With LDA, we obtain for rock-salt BaO (stress-free, space group Fm-3m, pseudocubic axes a ≤ b ≤ c, single domain at 0 K and fixed strain) (remark: not checked against measurements; the soft mode is very sensitive to the pseudopotentials) a differential permittivity along c averaged over fields from −1 to +1 MV/cm of 82.2, an induced dipole moment per unit volume along c in a 1 MV/cm field of 7.19 μC/cm2 and a stored energy density at 1 MV/cm along the c axis of 3.36 J/cm³.
Calculations on the (111) CTB centred on a cation layer in cubic titanium(III) nitride [Fm-3m] with LDA on r2SCAN geometries (remark: not checked against measurements) yield a planar fault energy of 414 mJ/m².
Calculations on a free-standing (211) film of 5 cation layers cut from antipolar orthorhombic (Pbca) HfO2 (indexed on a 10.0 × 5.2 × 5.0 Å cell, with 4 H2O taken up on each face per 89 Å² cell) with r2SCAN+rVV10 (remark: not checked against measurements) yield a σ_surf along the 7.25 Å cell vector (tension-positive convention) of 2.05 N/m, a diagonal component of the surface stress tensor perpendicular to the 7.25 Å lattice vector (tension taken as positive) of 2.42 N/m and an absolute off-diagonal component of the surface stress tensor, with one axis along the 7.25 Å cell edge of 0.20 N/m.
Calculations on the germanium–vacancy pair in cubic diamond (carbon) (M_tot = 1 μ_B at q = +1, M_tot = 2 μ_B at q = 0) with DD-r2SCAN yield a (+/0) CTL above the VBM of 0.44 eV and a (+/0) CTL below the CBM of 5.15 eV.
Calculations on the ligand redistribution SiHCl3(g) + Al(CH3)3(g) → SiCl3CH3(g) + AlH(CH3)2(g) with PBE0-D3(BJ)//ωB97X-D3(BJ) (remark: not checked against measurements) yield an activation enthalpy at 298 K relative to the separated reactants on the singlet surface of 61.9 kJ mol⁻¹.
Calculations on copper ad-atom on a single freestanding sheet of 2H-phase MoTe2 with r2SCAN+rVV10 with spin–orbit coupling (remark: the same atoms are lower as another defect; such values missed their lab check) yield a (+/0) CTL above the VBM of 0.59 eV, a (+/0) CTL below the CBM of 0.45 eV, a (+1/0) transition level referenced to vacuum of -4.36 eV, a (0/−) CTL above the VBM of 1.23 eV, a (0/−) CTL below the CBM of -0.19 eV and a (0/-1) transition level referenced to vacuum of -3.71 eV.
With harmonic transition-state theory on optB88-vdW//rev-vdW-DF2, we obtain for CH3(a) → CH2(a) + H(a) on the Si-terminated (110) face of Mo3Si (remark: the same calculation in rev-vdW-DF2 missed its lab check on barriers) a decadic logarithm of the forward rate coefficient in s⁻¹ at 200 °C of 3.0, a decadic logarithm of the forward rate coefficient in s⁻¹ at 300 °C of 4.5, a decadic logarithm of the forward rate coefficient in s⁻¹ at 400 °C of 5.6 and a log₁₀(k_−1/s⁻¹), reverse step, per site with θ = 1 for each reacting adsorbate, T = 300 °C of 11.3.
With LC-ωPBE-D3(BJ)/SMD//B3LYP-D4, we obtain for Si-O scission by HO2⁻(aq) (no O-O scission in the anion, SiO2 modeled as the cluster Si(OSiH3)F2-OSiH3) (3 added explicit waters, c(etchant) = 1 mol/L, along the associative path) (remark: this method missed its lab check) a Gibbs energy of activation at 25 °C taken as the largest increase from the reactants or any preceding minimum on or off the reaction path of 65.4 kJ mol⁻¹ and a log10 of the reaction rate per bond in 1/s from the Eyring equation at 25 °C with 1 M etchant of 1.3.
Calculations on a vacuum-separated ZrO2 (011) slab containing 8 cation planes and constructed from the non-centrosymmetric orthorhombic structure (space group Pca2_1) (P ∥ c, 1×2 cell, 1 O²⁻ moved (P− face → P+ face) per 76 Å²) with r2SCAN+rVV10 (remark: not checked against measurements) yield a distance between cation planes 7 and 8, counting from the positively polarised side of 1.616 Å.
With DD-PBE0 on r2SCAN geometries, we obtain for an added Mg atom in a-Si2N2O (Fermi level at the middle of the band gap) (remark: not checked against measurements; a learned potential made the glass; no lower charge was tried; the guest binds to a flaw of the glass in some cells) an energetically favoured charge state of 0.00 e.
With ωB97X-D3(BJ), we obtain for the ligand redistribution Co(CH2CHCH2)(CO)3(g) + Zn(C2H5)2(g) → Co(C2H5)(CO)3(g) + Zn(CH2CHCH2)(C2H5)(g) a first reactant's reacting Co–C bond length of 1.99 Å, a Co–C Mayer bond order in the first reactant (reacting bond) of 1.93, a Hirshfeld charge q_Co in reactant 1 of -0.02 e, a length of the zinc–carbon bond that reacts in the second reactant of 1.96 Å, a second-reactant Mayer bond order for the Zn–C bond that undergoes reaction of 0.97 and a Hirshfeld atomic charge q(Zn) in the second reactant of 0.48 e.
Calculations on the elementary step SiH2Cl* → SiHCl* + H* on the Si-terminated (011) surface of IrSi (axes b < a < c) with RPBE//rev-vdW-DF2 (remark: not checked against measurements) yield a reaction energy for separately adsorbed reactants and products of -0.24 eV.
Calculations on the ZnF adsorbate on Ir(111) with optB88-vdW//rev-vdW-DF2 (remark: the same calculation in rev-vdW-DF2 missed its lab check) yield a formation energy E_f with respect to solid zinc and gaseous HF and H2 of -1.19 eV.
Calculations on a freestanding 0.46-nm-diameter nanowire oriented along the [100] direction of tetragonal moly disilicide [I4/mmm] (wire stoichiometry Mo2Si2, 4 atoms in the 1D unit cell) with RPBE on rescaled r2SCAN geometries (remark: this method missed its lab check on elements' work functions) yield a WF of 4.07 eV.
With RPBE//rev-vdW-DF2, we obtain for formation of cyclo[CH2CHCHCHCHCHCHCH]* and H* from cyclo[CH2CHCHCH2CHCHCHCH]* on the Cu(111) facet an Ea,app (from the gas-phase reactant) of 1.68 eV.
Calculations on a free-standing 0.64 nm thick (001) film of TiSi2 [Fddd] (with a the shortest axis and c the longest, 3 atomic layers, with 5.1 H atoms/nm² adsorbed in an ordered layer on the top face) with RPBE on rescaled r2SCAN geometries (remark: not checked against measurements) yield a [E(slab + n H) − E(slab) − (n/2) E(H2)]/n without ZPE of -0.06 eV.
With binary-encounter-Bethe (BEB) theory on Hartree-Fock orbitals with an ωB97M-V threshold, we obtain for gaseous SnCl4(PMe3) (name: tetrachloro(trimethylphosphine)tin) (remark: not checked against measurements) an electron-impact total ionization cross section (TICS) at 70 eV of 26.8 Å², an electron-impact total ionization cross section (TICS) at 100 eV of 25.8 Å², an electron-impact total ionization cross section (TICS) at 200 eV of 19.9 Å², an electron-impact total ionization cross section (TICS) at 500 eV of 11.4 Å² and an electron-impact total ionization cross section (TICS) at 1000 eV of 6.85 Å².
With harmonic transition-state theory on rev-vdW-DF2, we obtain for the reaction Ru(cyclo[CCHCHCHCHCH])(chd)* → Ru(chd)* + cyclo[CCHCHCHCHCH]* on Al-terminated RuAl(100) (chd: 1,3-cyclohexadiene) (remark: this method missed its lab check on barriers; the saddle has no imaginary mode on a rigid slab) a decadic logarithm of the forward rate coefficient in s⁻¹ at 200 °C of 4.0, a decadic logarithm of the forward rate coefficient in s⁻¹ at 300 °C of 5.5, a decadic logarithm of the forward rate coefficient in s⁻¹ at 400 °C of 6.6 and a log₁₀(k_−1/s⁻¹), reverse step, per site with θ = 1 for each reacting adsorbate, T = 300 °C of 6.7.
With r2SCAN molecular dynamics, we obtain for the recoil ejection of SiF3 from the surface of Si(111):H (1 H per top Si) + 5.2 HF/nm² (single trajectory, recoil energy 6.271 eV, whole SiF3 group kicked along the outward surface normal, 1 Si–Si bond to the surface, group's Si atom 1.13 Å below the topmost atom, 1.15 nm² cell, 0 K) a rise in potential energy 146.8 fs into the simulation of 4.49 eV and a rise in potential energy 191.8 fs into the simulation of 4.76 eV.
With LAK on r2SCAN geometries, we obtain for an O atom (bonded to 2 Ga and 1 Zn at 1.80 to 1.96 Å) in amorphous oxide with a metal composition of In:Ga:Zn = 2:2:1 (no defects, quench #8) (remark: such values missed their lab check; a learned potential made the glass) an oxygen-17 quadrupolar coupling C_Q of 5.15 MHz.
Calculations on the isolated neutral Na–Co diatomic system (energies in the center-of-mass system, classical scattering by the repulsive branch of the lowest state identified) with scalar-relativistic ωB97M-V (remark: not checked against measurements) yield a MTCS at 100 eV of 2.69 Å², a MTCS at 300 eV of 1.52 Å², a MTCS at 1000 eV of 0.714 Å² and a MTCS at 3000 eV of 0.331 Å².
With r2SCAN+rVV10, we obtain for a surface F atom (bonded to Si; level with the surface's top heavy atom; one of 4 alike) of (101) face of alpha-cristobalite (SiO2) bearing 4.9 fluorine atoms per square nanometer a F–Si bond length of 1.57 Å.
With r2SCAN ΔSCF on r2SCAN+rVV10 geometries, we obtain for a C atom (in C2H6N; bonded to 3 H and N; one of 2 alike) of the adsorbed product of the step Hf(NMe2)4 → Hf(NMe2)3* + NMe2* on pristine GaN(10-10) (adsorbed at an areal density of 1.01/nm²) (remark: not checked against measurements; the product may have lower forms) a C 1s core-electron binding energy shift (ΔCEBE) relative to C coordinated by 3 H and one N in the free TDMAH molecule of -0.64 eV, an initial-state contribution to the C 1s core-level shift relative to C bonded to 3 H and N in gas-phase Hf(NMe2)4 of 0.77 eV and a final-state (FS) term of the C 1s CLS vs. C coordinated by 3 H and N in a free TDMAH molecule of -1.41 eV.
With ωB97M-V//ωB97X-D3(BJ), we obtain for the gas-phase dissociation C2F5Br⁺ → CF2BrCF2 + F⁺ (parent molecule: bromopentafluoroethane) (remark: not checked against measurements) a 0 K dissociation energy of 11.49 eV.